Relaxed structures from a DFT study of interstitial F at the In core of the 30° Shockley partial in InP (F-43m)

They can include metastable forms and reference structures, such as a clean host or a free molecule. Learned potentials proposed many of the starting structures, and made any amorphous part.

The defect in the dipole's cell (FIn288P288, charge -1), relaxed in r2SCAN:
577
Lattice="22.3452 -20.4671 0.9988 21.172 20.4671 -0.9253 0 0 16.707" pbc="T T T"
P 13.004 9.795 -0.404
In 27.548 7.216 -0.261
P 27.512 9.774 -0.258
In 15.431 10.636 -0.27
In 29.908 10.639 -0.342
P 17.894 6.388 -0.225
P 25.14 6.376 -0.197
In 20.312 7.228 -0.192
P 20.284 9.783 -0.204
In 22.697 10.629 -0.202
P 15.465 13.195 -0.246
P 22.702 13.186 -0.159
In 17.887 14.042 -0.168
In 25.106 14.036 -0.196
In 25.215 3.82 -0.138
P 17.973 16.599 -0.069
P 25.134 16.591 -0.113
In 20.392 17.469 -0.051
In 15.859 0.441 0.033
In 22.937 0.414 0.019
P 13.523 -0.483 0.139
In 28.003 -2.983 0.223
In 13.549 -3.038 0.292
P 30.535 -7.226 0.4
P 32.978 -3.743 0.376
In 11.177 -6.572 0.484
In 32.965 -6.329 0.464
P 11.227 -4.055 0.495
P 8.737 -7.285 0.621
In 6.349 -3.005 0.74
In 35.415 -2.931 0.854
P 6.397 -0.442 0.875
In 4.064 0.472 0.997
P 42.968 -0.439 1.105
In 40.571 0.423 1.174
P 4.411 3.006 1.247
P 35.622 -0.395 1.284
In 6.862 3.838 1.306
P 6.925 6.393 1.421
In 35.924 3.883 1.521
P 9.978 -0.64 1.632
P 35.967 6.436 1.559
In 9.364 7.213 1.618
P 11.896 2.918 1.718
P 33.519 3.125 1.686
In 31.144 7.283 1.7
P 31.129 9.831 1.73
In 11.799 10.682 1.669
In 14.304 3.83 1.845
P 14.244 6.386 1.766
P 28.758 6.389 1.824
P 16.653 9.788 1.828
In 26.312 10.625 1.838
In 28.822 3.827 1.882
P 21.523 6.378 1.903
In 16.668 7.232 1.853
In 23.934 7.225 1.892
P 23.903 9.781 1.883
In 19.072 10.634 1.883
P 19.091 13.191 1.924
P 26.308 13.182 1.876
In 21.505 14.044 1.938
P 31.26 -0.455 1.973
P 19.181 2.976 1.953
P 26.422 2.97 1.953
In 21.595 3.822 1.966
P 21.574 16.602 2.032
In 23.982 17.469 2.003
P 24.169 -0.441 2.105
In 12.248 0.409 2.143
In 19.345 0.426 2.131
In 26.573 0.413 2.065
P 16.944 -0.43 2.184
P 19.533 -17.483 2.301
In 21.938 -16.617 2.253
P 22.008 -14.059 2.336
In 24.424 -13.206 2.341
In 21.99 -6.392 2.337
P 21.926 -3.836 2.26
In 17.099 -2.983 2.297
In 24.343 -2.992 2.266
In 33.505 0.656 2.332
In 17.198 -13.195 2.399
P 17.2 -10.64 2.427
P 24.447 -10.648 2.371
In 19.609 -9.795 2.375
In 26.87 -9.8 2.416
P 19.578 -7.239 2.357
P 26.855 -7.242 2.382
In 14.752 -6.408 2.447
P 14.706 -3.851 2.408
P 29.23 -3.835 2.353
In 31.655 -2.956 2.394
In 29.284 -6.393 2.459
In 9.964 -3.104 2.478
P 31.731 -10.682 2.564
In 12.374 -9.823 2.567
P 12.356 -7.272 2.61
P 34.16 -7.213 2.605
In 7.534 -6.437 2.717
In 36.594 -6.401 2.833
P 7.562 -3.885 2.778
In 7.828 0.432 2.804
P 36.66 -3.84 2.926
In 39.104 -3.011 3.022
P 2.98 -0.438 3.104
P 39.371 -0.46 3.242
In 0.59 0.437 3.165
In 36.977 0.369 3.356
P 8.138 2.93 3.377
P 37.098 2.957 3.573
In 10.596 3.727 3.744
P 10.588 6.306 3.727
In 34.771 7.265 3.665
In 32.376 3.982 3.802
P 32.342 6.513 3.793
In 13.001 7.223 3.837
P 13.002 9.794 3.782
In 29.925 10.655 3.831
In 27.554 7.236 3.915
P 27.523 9.793 3.918
In 15.426 10.643 3.906
P 15.45 13.204 3.939
P 15.527 2.968 3.969
P 30.029 2.971 3.956
In 17.953 3.819 4.027
In 25.215 3.824 4.032
P 17.887 6.375 3.953
P 25.148 6.382 3.976
In 20.306 7.224 3.987
P 20.287 9.781 3.971
In 22.7 10.634 3.975
P 22.718 13.194 4.013
In 17.874 14.041 4.014
In 25.126 14.051 3.979
In 30.114 0.39 4.097
P 22.811 2.971 4.061
P 17.953 16.598 4.113
P 25.195 16.614 4.063
In 20.369 17.464 4.127
P 27.724 -0.451 4.191
P 20.578 -0.438 4.205
In 15.661 0.424 4.235
In 22.974 0.419 4.185
P 23.135 -17.472 4.339
In 25.554 -16.608 4.343
In 20.716 -2.99 4.342
In 18.316 -16.631 4.398
P 25.631 -14.052 4.435
In 20.796 -13.209 4.43
P 23.2 -7.242 4.431
P 18.314 -3.842 4.378
P 25.561 -3.844 4.373
In 27.987 -2.996 4.422
P 13.221 -0.438 4.369
P 18.389 -14.066 4.474
In 28.057 -13.202 4.502
P 20.812 -10.649 4.462
P 28.093 -10.642 4.516
In 16.001 -9.803 4.527
In 23.228 -9.799 4.456
P 15.974 -7.25 4.519
In 18.377 -6.397 4.45
In 25.621 -6.4 4.458
P 32.99 -3.73 4.535
In 13.476 -2.989 4.475
P 13.6 -10.657 4.622
In 30.524 -9.789 4.632
P 30.536 -7.218 4.56
In 11.114 -6.362 4.672
In 32.964 -6.317 4.684
P 11.058 -3.77 4.689
P 8.733 -7.258 4.797
In 6.437 -2.998 4.909
In 35.453 -2.975 5.029
P 6.742 -0.439 4.998
In 4.297 0.43 5.139
In 33.588 0.651 5.131
P 42.886 -0.443 5.293
In 40.494 0.426 5.375
P 4.448 2.983 5.413
P 35.836 -0.472 5.489
In 6.886 3.821 5.463
P 6.935 6.38 5.585
In 35.951 3.892 5.678
P 35.977 6.443 5.741
In 9.369 7.207 5.783
In 11.792 10.707 5.846
P 11.842 2.885 5.926
P 33.563 3.105 5.86
P 14.232 6.357 5.944
In 31.138 7.293 5.9
P 31.126 9.839 5.912
In 14.274 3.795 6.032
In 28.813 3.828 6.027
P 28.754 6.391 5.998
In 16.656 7.221 6.027
P 16.648 9.78 5.999
In 26.309 10.62 6.016
P 19.189 2.975 6.127
P 26.412 2.976 6.125
In 21.602 3.821 6.143
P 21.525 6.377 6.079
In 23.937 7.221 6.066
P 23.901 9.777 6.06
In 19.069 10.628 6.056
P 19.101 13.186 6.091
P 26.3 13.175 6.059
In 21.511 14.045 6.106
P 31.455 -0.363 6.17
P 21.578 16.603 6.196
In 23.986 17.478 6.16
P 16.967 -0.438 6.28
P 24.144 -0.445 6.296
In 19.362 0.425 6.267
In 26.536 0.421 6.266
In 21.923 -16.615 6.431
P 21.917 -3.84 6.444
In 24.331 -2.998 6.446
P 19.515 -17.481 6.477
P 22.001 -14.057 6.513
In 24.415 -13.196 6.52
P 24.445 -10.64 6.547
P 19.582 -7.238 6.543
In 21.996 -6.395 6.523
P 14.709 -3.86 6.534
P 29.259 -3.81 6.531
In 17.101 -2.99 6.454
In 17.207 -13.191 6.576
P 17.203 -10.636 6.612
In 19.612 -9.793 6.557
In 26.871 -9.792 6.597
P 26.849 -7.233 6.555
In 14.758 -6.415 6.606
In 29.276 -6.382 6.618
In 31.687 -2.884 6.554
In 12.104 0.403 6.564
P 31.736 -10.694 6.731
In 12.374 -9.829 6.703
P 12.359 -7.279 6.699
P 34.129 -7.194 6.83
In 7.528 -6.452 6.907
In 9.928 -3.103 6.918
In 36.567 -6.406 7.026
P 7.53 -3.905 7
P 36.663 -3.847 7.127
In 39.092 -2.997 7.206
P 3.009 -0.427 7.191
In 7.684 0.448 7.232
In 0.611 0.435 7.281
P 39.314 -0.443 7.464
In 36.92 0.452 7.609
P 8.092 2.965 7.58
P 9.934 -0.63 7.744
P 37.101 3.009 7.761
In 34.76 7.277 7.841
In 10.562 3.749 7.942
P 10.576 6.323 7.908
P 13.008 9.783 7.943
In 32.363 3.898 7.954
P 32.351 6.455 7.96
In 12.998 7.219 8.008
In 29.907 10.639 8.013
P 15.555 2.974 8.143
P 29.996 3 8.124
P 17.893 6.389 8.127
In 27.548 7.216 8.096
P 20.283 9.784 8.149
P 27.512 9.774 8.097
In 15.43 10.637 8.081
P 15.478 13.196 8.101
In 30.189 0.448 8.233
P 22.809 2.967 8.242
In 17.968 3.838 8.197
In 25.218 3.818 8.216
P 25.14 6.375 8.156
In 20.312 7.229 8.162
In 22.696 10.629 8.152
P 22.701 13.186 8.193
In 17.894 14.043 8.18
In 25.105 14.035 8.157
P 25.133 16.591 8.242
P 27.779 -0.418 8.333
P 17.97 16.601 8.28
In 20.389 17.469 8.301
P 20.533 -0.434 8.391
In 15.86 0.442 8.387
In 22.94 0.412 8.373
P 23.139 -17.476 8.503
In 25.56 -16.615 8.501
P 25.562 -3.84 8.541
In 20.702 -2.987 8.522
P 13.523 -0.482 8.493
In 18.33 -16.62 8.584
P 25.629 -14.061 8.599
In 20.8 -13.204 8.611
P 20.821 -10.646 8.64
In 23.235 -9.794 8.638
P 23.222 -7.237 8.612
In 18.364 -6.392 8.628
P 18.293 -3.835 8.558
In 13.549 -3.037 8.647
In 27.975 -2.963 8.579
P 18.394 -14.059 8.654
In 28.056 -13.223 8.669
P 28.08 -10.665 8.692
In 15.985 -9.798 8.705
P 30.501 -7.268 8.686
P 15.955 -7.24 8.7
In 25.652 -6.4 8.659
P 33.014 -3.679 8.658
P 13.574 -10.631 8.8
In 30.508 -9.814 8.792
In 11.177 -6.571 8.839
P 11.227 -4.055 8.849
In 32.882 -6.259 8.945
P 8.737 -7.285 8.975
In 6.348 -3.006 9.094
In 35.429 -2.911 9.194
P 6.396 -0.443 9.228
In 4.062 0.47 9.35
P 42.966 -0.44 9.457
In 40.569 0.423 9.525
P 35.631 -0.383 9.644
P 4.409 3.003 9.601
In 6.861 3.837 9.659
P 6.923 6.389 9.774
In 35.922 3.879 9.872
P 35.968 6.433 9.912
P 9.978 -0.64 9.986
P 33.52 3.112 10.04
In 9.361 7.218 9.97
In 11.81 10.659 10.025
P 11.894 2.92 10.071
P 14.243 6.383 10.119
In 31.145 7.281 10.056
P 31.13 9.829 10.084
In 14.303 3.829 10.198
In 28.828 3.821 10.239
P 28.76 6.384 10.179
In 16.666 7.232 10.206
In 23.934 7.223 10.245
P 16.653 9.788 10.18
P 23.902 9.78 10.237
In 19.071 10.636 10.236
In 26.311 10.625 10.192
P 26.306 13.182 10.23
P 31.267 -0.514 10.32
P 19.182 2.975 10.306
P 26.425 2.971 10.308
In 21.596 3.821 10.32
P 21.522 6.377 10.257
P 19.094 13.194 10.277
In 21.506 14.045 10.291
In 26.576 0.413 10.421
P 21.57 16.603 10.386
In 23.978 17.469 10.357
P 16.946 -0.429 10.537
P 24.172 -0.442 10.459
In 12.246 0.411 10.496
In 19.347 0.426 10.485
In 21.936 -16.617 10.606
P 21.926 -3.838 10.613
In 24.344 -2.995 10.619
P 19.532 -17.483 10.654
P 22.008 -14.059 10.69
In 24.424 -13.203 10.695
P 24.452 -10.646 10.725
In 19.611 -9.795 10.729
P 19.585 -7.239 10.711
P 26.917 -7.223 10.735
In 22 -6.394 10.691
P 29.174 -3.79 10.694
In 31.669 -3.094 10.745
In 17.102 -2.982 10.651
In 33.486 0.635 10.677
In 17.198 -13.196 10.752
P 17.202 -10.641 10.78
In 26.871 -9.773 10.769
In 14.753 -6.408 10.801
In 29.418 -6.342 10.81
P 14.708 -3.85 10.762
In 9.964 -3.104 10.832
P 31.727 -10.68 10.916
In 12.374 -9.824 10.921
F 31.73 -5.467 10.858
P 12.357 -7.272 10.964
P 34.229 -7.259 10.952
In 7.533 -6.438 11.071
P 7.561 -3.886 11.132
In 36.624 -6.404 11.192
In 7.827 0.431 11.158
P 36.658 -3.837 11.277
In 39.1 -3.011 11.374
P 2.978 -0.439 11.458
In 0.587 0.435 11.518
P 39.376 -0.459 11.596
In 36.985 0.382 11.709
P 8.137 2.929 11.732
P 37.101 2.966 11.927
In 34.772 7.262 12.018
In 10.594 3.729 12.098
P 10.585 6.308 12.082
P 32.343 6.505 12.146
P 13.009 9.778 12.141
In 32.377 3.973 12.153
In 13.003 7.213 12.195
In 29.925 10.654 12.184
P 15.526 2.969 12.323
P 30.034 2.954 12.31
P 17.886 6.375 12.306
P 25.149 6.381 12.33
In 20.305 7.224 12.34
In 27.555 7.234 12.268
P 20.285 9.782 12.325
P 27.523 9.791 12.271
In 15.429 10.641 12.26
In 22.698 10.634 12.329
P 15.469 13.201 12.3
In 25.125 14.051 12.333
In 30.132 0.363 12.427
P 22.813 2.97 12.415
In 17.953 3.819 12.38
In 25.217 3.822 12.387
P 22.716 13.194 12.368
In 17.885 14.043 12.373
P 25.194 16.613 12.416
In 22.977 0.417 12.539
P 17.947 16.601 12.47
In 20.364 17.465 12.482
P 20.58 -0.438 12.559
P 27.726 -0.439 12.552
In 15.661 0.425 12.588
P 23.131 -17.475 12.692
In 25.55 -16.612 12.696
P 18.316 -3.842 12.732
P 25.549 -3.848 12.733
In 20.72 -2.991 12.696
P 13.222 -0.438 12.722
In 18.319 -16.627 12.751
P 18.391 -14.063 12.828
P 25.626 -14.059 12.788
In 20.798 -13.207 12.783
P 20.815 -10.647 12.816
In 23.231 -9.796 12.807
P 23.216 -7.24 12.786
In 18.379 -6.397 12.801
In 25.647 -6.408 12.789
In 13.476 -2.988 12.828
In 27.966 -2.984 12.767
In 28.049 -13.21 12.853
P 28.082 -10.656 12.867
In 16.001 -9.803 12.88
P 15.975 -7.251 12.872
In 32.89 -6.264 12.886
P 33.037 -3.683 12.941
P 13.601 -10.66 12.976
In 30.513 -9.818 12.999
P 30.507 -7.271 12.972
In 11.114 -6.363 13.025
P 11.059 -3.77 13.042
P 8.733 -7.259 13.15
In 6.435 -2.998 13.262
In 35.478 -2.959 13.397
P 6.741 -0.44 13.352
In 4.296 0.43 13.492
In 33.593 0.642 13.476
P 42.886 -0.442 13.649
In 40.494 0.427 13.73
P 35.852 -0.456 13.843
P 4.448 2.983 13.767
In 6.886 3.821 13.817
P 6.936 6.38 13.936
In 35.95 3.891 14.033
P 35.977 6.442 14.095
In 9.37 7.205 14.144
P 33.565 3.098 14.212
In 11.797 10.708 14.196
P 11.842 2.885 14.279
P 14.232 6.356 14.305
P 28.755 6.386 14.349
In 31.138 7.291 14.251
P 31.127 9.836 14.265
In 14.274 3.795 14.388
In 28.816 3.823 14.374
P 21.524 6.377 14.432
In 16.656 7.22 14.382
In 23.936 7.221 14.418
P 16.649 9.779 14.356
P 23.901 9.778 14.413
In 19.069 10.628 14.412
In 26.309 10.62 14.368
P 26.299 13.175 14.413
P 31.461 -0.376 14.53
P 19.188 2.975 14.48
P 26.413 2.976 14.483
In 21.601 3.822 14.495
P 19.101 13.186 14.453
In 21.511 14.045 14.464
P 21.578 16.604 14.549
In 23.985 17.479 14.513
P 16.967 -0.438 14.633
In 19.362 0.425 14.619
In 26.537 0.421 14.623
P 24.145 -0.445 14.653
P 19.514 -17.48 14.832
In 21.923 -16.615 14.785
P 21.918 -3.839 14.802
In 17.101 -2.991 14.806
In 24.333 -2.997 14.804
P 22.001 -14.057 14.867
In 17.206 -13.191 14.929
In 24.415 -13.196 14.873
P 24.446 -10.64 14.9
In 19.612 -9.793 14.909
In 26.872 -9.792 14.946
P 19.583 -7.237 14.894
P 26.854 -7.233 14.915
In 21.998 -6.395 14.868
P 14.709 -3.86 14.887
P 29.263 -3.817 14.872
In 31.691 -2.898 14.933
In 12.104 0.403 14.917
P 17.204 -10.636 14.965
In 14.757 -6.416 14.958
In 29.283 -6.385 15.006
P 31.74 -10.696 15.098
In 12.374 -9.83 15.055
P 12.359 -7.28 15.052
P 34.141 -7.197 15.085
In 7.527 -6.453 15.259
In 9.928 -3.103 15.271
In 36.568 -6.41 15.376
P 7.529 -3.905 15.353
P 36.662 -3.849 15.496
P 3.01 -0.426 15.546
In 39.091 -2.996 15.57
In 0.612 0.437 15.635
In 7.684 0.449 15.585
P 39.317 -0.442 15.822
P 8.093 2.966 15.934
In 36.924 0.456 15.965
P 9.934 -0.63 16.097
P 37.102 3.012 16.119
In 34.759 7.277 16.194
In 10.564 3.745 16.297
In 32.364 3.898 16.301
P 10.579 6.32 16.265
P 32.351 6.455 16.313
In 12.998 7.225 16.366
P 15.555 2.974 16.498
P 29.995 3.004 16.479
In 30.175 0.454 16.558
P 22.808 2.968 16.596
In 17.968 3.837 16.551
P 20.531 -0.433 16.745
P 27.781 -0.434 16.693
P 23.141 -17.473 16.857
In 18.331 -16.619 16.939
In 25.563 -16.61 16.854
P 18.29 -3.835 16.912
P 25.576 -3.836 16.902
In 20.698 -2.986 16.876
P 18.394 -14.058 17.008
P 25.635 -14.054 16.953
In 20.801 -13.204 16.964
In 28.064 -13.216 17.02
P 28.094 -10.653 17.043
P 20.819 -10.646 16.994
In 23.233 -9.796 16.988
P 23.209 -7.239 16.966
In 18.362 -6.392 16.979
In 25.629 -6.393 16.989
In 15.984 -9.798 17.058
P 15.954 -7.24 17.053
P 13.573 -10.631 17.154
In 30.523 -9.797 17.157
